Simulation summary

According to r2SCAN-D4//ωB97X-D3(BJ), the gas-phase dissociative electron attachment e⁻ + SiPh(OMe)2 → SiPh(OMe)⁻ + OCH3 (remark: not checked against measurements) has a thermochemical threshold at 0 K of 2.49 eV.